First-principles data

Formula & Space group & System & Method & Remark & Seebeck coefficient at 600 K (doping 1e+18 per cm³) [μV/K] & Seebeck coefficient at 600 K (doping 1e+19 per cm³) [μV/K] & Seebeck coefficient at 600 K (doping 1e+20 per cm³) [μV/K] & Seebeck coefficient at 600 K (doping 1e+21 per cm³) [μV/K] \\
\hline
TeF4 & P2_12_12_1, #19 & conduction electrons & HSE06 with spin–orbit coupling & - & -717 & -519 & -323 & -142 \\
Ir-Bi compound IrBi2 & P2_1/c, #14 & conduction electrons & HSE06 with spin–orbit coupling & - & 3 & -76 & -153 & -86 \\
CuPSe & Pnma & holes & r²SCAN with spin–orbit coupling & The undoped crystal's own electrons and holes change the coefficient by 10 μV/K or more up to 10²¹ per cm³ at 300 K, up to 10²¹ at 600 K and up to 10²¹ at 900 K, and the second set's often at heavier doping and lower temperature too. Those values, of which some even have their sign reversed, hang on the overlap, and on giving electrons and holes the same relaxation time. r2SCAN can close a real gap & -20 & -20 & -16 & 28 \\
lead sulfide (PbS) & Cmcm, #63 & conduction electrons & HSE06 with spin–orbit coupling & - & -601 & -406 & -231 & -88 \\